Computed values

| crystal | symmetry | theory | remark | harmonic mean of the directional hole effective masses [m_e] |
|---|---|---|---|---|
| strontium calcium gold arsenide SrCaAuAs | F$\bar{4}$3m | TASK | - | 0.172 |
| LiLa$_2$C$_3$O$_9$F | P$\bar{6}$m2 | GGA-PBEsol | doubtful | 1.876 |
| WMoO4 | R3m | r²SCAN | - | 0.477 |
| cesium sodium titanium telluride Cs$_2$Na$_2$TiTe$_4$ | C222 | LDA | - | 0.705 |
| MgZn$_2$SSe$_2$ | I$\bar{4}$m2 | GLLB-SC | - | 0.427 |
| Cd$_3$HgS$_3$Se | R3m | r²SCAN | - | 0.270 |
| PbGe$_4$SeTe$_4$ | I4/mmm | GGA-PBEsol | doubtful: the gap is so narrow that the bands may be inverted | 0.149 |
| KRbCa$_2$AsSb | P4mm | r2SCAN+D4 | doubtful | 1.697 |
| cesium scandium sulfide CsScS$_2$ | R$\bar{3}$m | WC | - | 0.503 |
| cesium lithium rhodium bromide Cs$_2$LiRhBr$_6$ | P$\bar{3}$m1 | r²SCAN | doubtful | 2.736 |
| CaAl2Se4 | I422 | TASK | doubtful | 1.054 |
| SrSbO$_3$ | R$\bar{3}$ | BLYP | - | 0.967 |
| Be$_2$SnSiP$_4$ | I$\bar{4}$ | r²SCAN | - | 0.272 |
| Cs2Na2HfSe3S | P1 | rev-vdW-DF2 | - | 2.059 |
| barium yttrium tantalum oxide Ba$_2$YTaO$_6$ | C2/m | r²SCAN | doubtful | 1.983 |
| Cu$_2$Ga$_2$S$_3$Se | Cm | r²SCAN | - | 0.578 |